formula; case; theory; remark; result
(10-10) face of GaN with one F adsorbed on each topmost Ga site and one H on each topmost N site; etch step *GaF + HF(g) → *GaF-F + H (on 1 N) (HF splitting its H-F bond), A_cell = 0.99 nm²; rev-vdW-DF2//r2SCAN+rVV10; "not checked against measurements; a higher saddle may lie on the way; the saddle covers only a later part of the step; the saddle covers only part of the step"; reverse barrier height 0.95 eV
wurtzite-phase ZnO(0001) ALD starting surface with 5.6 bridging hydroxyls (OH) per nm²; "reaction O-InEt2* + H2O → O-InEt(OH)* + C2H6 (co-reactant's ligand exchange; following O-H* + InEt3 → O-InEt2* + C2H6; the grafted In is bonded to one O and one OH of the surface), in-plane supercell area 1.08 nm²"; HSE06-D3(BJ)//r2SCAN+rVV10; "r2SCAN+rVV10 missed its lab check on barriers; a higher saddle may lie on the way; the barrier may be largely the molecule's release from another site; the polar slab has an unscreened field; the saddle covers only a later part of the step; the saddle covers only part of the step"; activation energy of the reverse reaction starting from the adsorbed products 1.52 eV
a Si dangling bond (backed by two O and one Ge) near the interface of SiO2 on Ge(001); 1.1 Å into the amorphous SiO2 from interface 2, total charge 0, reaction: Si• + NH3 → Si-NH2 + H; HISS; "one path at one site in one model; the bonds that change differ from those named; the released atom ends up bonded, not free; an end point may not be fully relaxed; more than one step, with one saddle converged; the path dips below its end; the products have a lower arrangement; not checked against measurements"; reverse reaction barrier 0.43 eV
H-covered Ge(001)-2×1; "reaction GeH4(g) + H* → GeH3* + H2(g) (exchange with a surface group; the molecule's Ge atom gives one of its own H atoms to the leaving group, and takes the surface's) at a surface Sn atom next to Ge, 2.56 nm² cell"; r2SCAN+rVV10; "not checked against measurements; the path's product lies well above the lowest"; activation energy of the reverse reaction starting from the adsorbed products 1.37 eV
β-Si3N4(0001) with 6.0 NH2 and 6.0 NH per nm²; "etch step (*N)2SnF2 + HCl(g) → (*N)SnClF2 + *NH (HCl breaking the Sn-N back bond; once the site has reacted with 1 HF; Sn in place of the reacting Si atom; the site also has a dative bond to *NH2), 1.50 nm² cell"; RPBE//r2SCAN+rVV10; "r2SCAN+rVV10 missed its lab check on barriers; a higher saddle may lie on the way; a lower path may exist"; reverse barrier height 2.89 eV
In2O3(111) (bixbyite), fluorinated with 10.1 F atoms per nm²; etch step *InF3 + *O + HF(g) + HF(g) → *InF3-F + *O-H + HF(g) (HF splitting its H-F bond over InF3 and O, with a second HF as the proton's relay), at a site with one In that starts bonded to O at 2.09, O at 2.17, O at 2.29, F at 2.11, F at 2.16 and F at 2.24 Å, 1.78 nm² cell; HSE06-D3(BJ)//r2SCAN+rVV10; "not checked against measurements; a higher saddle may lie on the way; a lower path may exist; a surface atom is also pulled from its site; the saddle covers only a later part of the step; the saddle covers only part of the step; the surface has many forms, and lower ones may exist"; reverse barrier height measured from the adsorbed product state 0.56 eV
SiO2 on Si(001) (model 2); Si dangling bond (backed by three Si, a model of the Pb1 centre) near the interface, 1.1 Å into the Si from interface 2, total charge 0, reaction: Si• + HF → Si-F + H; LC-ωPBE; "one path at one site in one model; the released atom ends up bonded, not free; an end point may not be fully relaxed; the products have a lower arrangement; not checked against measurements"; "reverse reaction barrier 1.62 eV; reaction energy, ΔE -0.09 eV"
hydroxylated α-Al2O3(0001), with 15.3 bridging OH per nm²; "reaction O-H* + O-AlH2(NEtMe2)* → (O)2AlH(NEtMe2)* + H2 (later ligand exchange; following O-H* + AlH3(NEtMe2) → O-AlH2(NEtMe2)* + H2; the grafted Al is bonded to one O and one OH of the surface), 1.37 nm² cell"; HSE06-D3(BJ)//r2SCAN+rVV10; "r2SCAN+rVV10 missed its lab check on barriers; the product probably has a lower form"; Ea,rev (from adsorbed products) 0.96 eV
otherwise adsorbate-free Si(001)-(2×1); reaction CH3* + H* → CH4(g) (recombinative desorption) at facing atoms of two dimer rows (Ge-CH3 and Ge-H), in-plane supercell area 2.36 nm²; RPBE//r2SCAN+rVV10; "r2SCAN+rVV10 missed its lab check on barriers; a bare dimer is flat rather than buckled in some state; a state with two lone dangling bonds may have a lower, spin-polarized form; its electronic state is in doubt"; activation energy of the reverse reaction starting from the adsorbed products 1.25 eV
single O vacancy in the near-interface region of an amorphous SiO2/(-201)-oriented β-Ga2O3 structure; 0.4 Å into the amorphous SiO2 from interface 1, total charge +1, reaction: H in the O vacancy → the vacancy + H on a nearby anion; HISS; "one path at one site in one model; an end point may not be fully relaxed; the climb out of an intermediate well exceeds this barrier; more than one step, with one saddle converged; the products have a lower arrangement; not checked against measurements"; reverse reaction barrier 0.31 eV
a regular Hf-O bond near the interface of amorphous HfO2 on amorphous SiO2; 2.1 Å into the amorphous HfO2 from interface 1, total charge 0, reaction: among the atoms of Hf-O + NH3, a step that breaks Hf-O, Hf-O, Hf-O, Hf-O, Hf-O, Hf-O, Hf-O and N-H and forms Hf-O, Hf-N, Hf-O and O-H; r2SCAN; "one path at one site in one model; a more direct path may be much lower; an end point may not be fully relaxed; the climb out of an intermediate well exceeds this barrier; more than one step, with one saddle converged; not checked against measurements"; reverse reaction barrier 0.05 eV
otherwise Cl-covered Ge(001)-2×1; reaction Si3H8(g) → Si2H5* + SiH3* (dissociative adsorption) at the two atoms of one dimer (bare Ge and bare Ge), 2.56 nm² cell; rev-vdW-DF2//r2SCAN+rVV10; "r2SCAN+rVV10 missed its lab check on barriers; one fragment hasn't reached its own site; other bonds change too"; activation energy of the reverse reaction 0.09 eV
O dangling bond (backed by one Si) near the interface of SiO2 on Si0.5Ge0.5(001) strained to Si; 5.3 Å into the amorphous SiO2 from interface 1, total charge 0, reaction: O-H + H′2 → O-H′ + HH′; HSE06; "one path at one site in one model; the products have a lower arrangement; this method missed its lab check"; reverse reaction barrier 2.89 eV
intact Si–O bond near the amorphous Al2O3/amorphous SiO2 interface; 0.4 Å into the amorphous Al2O3 from interface 1, total charge 0, reaction: Si-O + H2O → Si-OH + H-O; HSE06; "one path at one site in one model; not checked against measurements"; reverse reaction barrier 1.91 eV
adsorbate-free W(110); "reaction F* + SiMe3* → SiMe3F (ligand's removal by a reducing agent's fragment; following SiMe3F → SiMe3* + F*; the grafted Si is bonded to three W of the surface), in-plane supercell area 1.13 nm²"; RPBE//r2SCAN+rVV10; "not checked against measurements; other bonds change too"; activation energy of the reverse reaction starting from the adsorbed products 0.68 eV
adsorbate-free Ir(111); reaction CoCp2 → Co(C5H5)* + C5H5* (dissociative adsorption), in-plane supercell area 1.02 nm²; RPBE//r2SCAN+rVV10; "r2SCAN+rVV10 missed its lab check on barriers; a higher saddle may lie on the way; the saddle covers only a later part of the step; the saddle covers only part of the step; the saddle may be that of another motion"; activation energy of the reverse reaction 2.42 eV